Calculated properties

The (1 0 0) surface plane of orthorhombic Cs2ZrPAs (space group Immm) (d_slab = 10.3 Å) was studied in PET-OMat-S (machine-learned potential), where its surface energy σ equals 0.2 J/m².

The (100) surface of Fe5Ni2 (space group C2/m) (12.2 Å film) was studied in PBE, where its net spin moment equals 2.0 μB/atom.

The (001) surface of δ′-Ti2N (space group I41/amd) (6.6 Å film) was studied in r2SCAN, where its density of states within about 0.2 eV of the Fermi energy equals 0.570 states/eV per atom.

Within rVV10, a sheet of WTe2 (space group R3m) (2 layers) is found to have a theoretical direct gap Eg,dir of 0.952 eV.

Within PBE, the (11-20) surface plane of rhombohedral ordered Sn0.25Ge0.75 (space group R3m) (6.4 Å slab, dangling bonds saturated with H) is found to have a theoretical direct gap Eg,dir of 1.178 eV.

A slab cut parallel to the (100) plane of Ga2O3 (approximately 12 Å thick) was studied in RPBE+D3, where its ionization energy equals 6.9 eV.

Within LDA, a slab cut parallel to the (11-20) plane of CoCu (approximately 7 Å thick) is found to have a theoretical electronic band gap of 0.0 eV.

The (0 0 1) surface plane of orthorhombic CaBi2 (space group Cmcm) (d_slab = 9.1 Å) was studied in r2SCAN, where its average nearest-neighbor distance ⟨dNN⟩ equals 3.125 angstrom, its film thickness (nucleus to nucleus) equals 6.936 angstrom and its minimum nearest-neighbour distance equals 3.013 angstrom.

hexagonal NbC (space group P63/mmc) was studied in PBEsol, where its density of states within about 0.2 eV of the Fermi energy equals 0.231 states/eV per atom.

Within PBE, a neutral tellurium vacancy in a sheet of HfSTe (+2% in-plane biaxial strain, 36-atom supercell) (remark: doubtful) is found to have an electron work function of 4.5 eV.

Within MACE-MPA-0 (machine-learned potential), sulfur on the nitrogen site (site 1 of 2) in rhombohedral Sc5N4P (space group R-3m) (substituted fraction x = 1/16) is found to have a substitution energy E_sub of 0.9 eV.

orthorhombic ordered Sn0.125Ge0.125Si0.75O2 (space group Immm) was studied in SevenNet-l3i5 (machine-learned potential), where its incompressibility equals 253 GPa.